Simulation summary

| Compound | Symmetry | Case | Theory | Density [g/cm³] | Mean distance to the nearest neighbour [Å] | Shortest distance from C to its first shell of neighbours [Å] | Longest distance from C to its first shell of neighbours [Å] | Change in volume [%] |
|---|---|---|---|---|---|---|---|---|
| tetragonal Ge3C2 | I-4m2 | at 6 GPa | r2SCAN+rVV10 | 6.033 | 2.001 | 1.614 | 1.892 | -11.98 |